DFT results

Q: What does binary-encounter-Bethe (BEB) theory on Hartree-Fock orbitals with an ωB97M-V threshold give for gaseous GaMe2(NEtMe) (name: (ethylmethylamido)dimethylgallium) (remark: not checked against measurements)?
A: The total cross section for ionization by electron impact at 50 eV is 18.2 Å², the total cross section for ionization by electron impact at 70 eV is 19.4 Å², the total cross section for ionization by electron impact at 100 eV is 18.9 Å², the total cross section for ionization by electron impact at 200 eV is 15.2 Å², the total cross section for ionization by electron impact at 500 eV is 9.09 Å² and the total cross section for ionization by electron impact at 1000 eV is 5.59 Å².

Q: What does binary-encounter-Bethe (BEB) theory on Hartree-Fock orbitals with an ωB97M-V threshold give for gaseous ZrOCl (name: chlorooxozirconium) (remark: not checked against measurements; Hartree-Fock's electronic state may differ from DFT's)?
A: The total cross section for ionization by electron impact at 50 eV is 8.75 Å², the total cross section for ionization by electron impact at 70 eV is 9.15 Å², the total cross section for ionization by electron impact at 100 eV is 8.88 Å², the total cross section for ionization by electron impact at 200 eV is 7.07 Å², the total cross section for ionization by electron impact at 500 eV is 4.17 Å² and the total cross section for ionization by electron impact at 1000 eV is 2.54 Å².

Task: estimate the binary-encounter-Bethe (BEB) theory on Hartree-Fock orbitals with an ωB97M-V threshold result for gaseous TaFCl2 (name: dichlorofluorotantalum) (remark: not checked against measurements; Hartree-Fock's electronic state may differ from DFT's; a ground state's spin is unsure; spin-contaminated).
Answer: total cross section for ionization by electron impact at 50 eV 10.7 Å², total cross section for ionization by electron impact at 70 eV 11.3 Å², total cross section for ionization by electron impact at 100 eV 11.0 Å², total cross section for ionization by electron impact at 200 eV 8.84 Å², total cross section for ionization by electron impact at 500 eV 5.25 Å² and total cross section for ionization by electron impact at 1000 eV 3.20 Å²

Q: What does binary-encounter-Bethe (BEB) theory on Hartree-Fock orbitals with an ωB97M-V threshold give for gaseous TaO(OH) (name: hydroxooxotantalum) (remark: not checked against measurements; Hartree-Fock's electronic state may differ from DFT's; spin-contaminated)?
A: The total cross section for ionization by electron impact at 50 eV is 7.49 Å², the total cross section for ionization by electron impact at 70 eV is 7.93 Å², the total cross section for ionization by electron impact at 100 eV is 7.81 Å², the total cross section for ionization by electron impact at 200 eV is 6.40 Å², the total cross section for ionization by electron impact at 500 eV is 3.89 Å² and the total cross section for ionization by electron impact at 1000 eV is 2.40 Å².

Q: What does binary-encounter-Bethe (BEB) theory on Hartree-Fock orbitals with an ωB97M-V threshold give for gaseous GeMe2(iPr) (name: isopropyldimethylgermanium) (remark: not checked against measurements)?
A: The total cross section for ionization by electron impact at 50 eV is 17.1 Å², the total cross section for ionization by electron impact at 70 eV is 17.8 Å², the total cross section for ionization by electron impact at 100 eV is 17.1 Å², the total cross section for ionization by electron impact at 200 eV is 13.2 Å², the total cross section for ionization by electron impact at 500 eV is 7.59 Å² and the total cross section for ionization by electron impact at 1000 eV is 4.56 Å².

Q: What does binary-encounter-Bethe (BEB) theory on Hartree-Fock orbitals with an ωB97M-V threshold give for gaseous AlMe(CF3) (name: methyl(trifluoromethyl)aluminium) (remark: not checked against measurements)?
A: The total cross section for ionization by electron impact at 50 eV is 8.77 Å², the total cross section for ionization by electron impact at 70 eV is 9.69 Å², the total cross section for ionization by electron impact at 100 eV is 9.82 Å², the total cross section for ionization by electron impact at 200 eV is 8.33 Å², the total cross section for ionization by electron impact at 500 eV is 5.20 Å² and the total cross section for ionization by electron impact at 1000 eV is 3.24 Å².

Task: estimate the binary-encounter-Bethe (BEB) theory on Hartree-Fock orbitals with an ωB97M-V threshold result for gaseous Ru(EtCp)(CO) (name: carbonyl(ethylcyclopentadienyl)ruthenium) (remark: not checked against measurements; Hartree-Fock's electronic state may differ from DFT's).
Answer: total cross section for ionization by electron impact at 50 eV 22.3 Å², total cross section for ionization by electron impact at 70 eV 23.9 Å², total cross section for ionization by electron impact at 100 eV 23.5 Å², total cross section for ionization by electron impact at 200 eV 19.0 Å², total cross section for ionization by electron impact at 500 eV 11.3 Å² and total cross section for ionization by electron impact at 1000 eV 6.91 Å²

Task: estimate the binary-encounter-Bethe (BEB) theory on Hartree-Fock orbitals with an ωB97M-V threshold result for gaseous W(CO)2(PH3) (name: dicarbonyl(phosphine)tungsten) (remark: not checked against measurements; Hartree-Fock's electronic state may differ from DFT's).
Answer: total cross section for ionization by electron impact at 50 eV 16.8 Å², total cross section for ionization by electron impact at 70 eV 17.5 Å², total cross section for ionization by electron impact at 100 eV 16.9 Å², total cross section for ionization by electron impact at 200 eV 13.3 Å², total cross section for ionization by electron impact at 500 eV 7.83 Å² and total cross section for ionization by electron impact at 1000 eV 4.75 Å²